First-principles data

At the transition-state theory on r²SCAN+rVV10 level, the reaction Al-O + HCl → Al-Cl + H-O of one molecule with one Al-O bond in a-Al3O3N (one representative scissile bond of 1.76 Å making angles of 93° and 137° at O, first shells: 2 O and 2 N around the attacked Al, 3 Al around the leaving O) (remark: not checked against measurements; a learned potential made the glass; other bonds change too; the attacked bond doesn't fully break; no tunnelling or back reaction) shows a log10 of the prefactor in s⁻¹ (including the zero-point term, 25 °C) of 13.7, a log10 of the prefactor in s⁻¹ (including the zero-point term, 400 °C) of 13.3 and a log10 of the prefactor in s⁻¹ (including the zero-point term, 900 °C) of 13.2.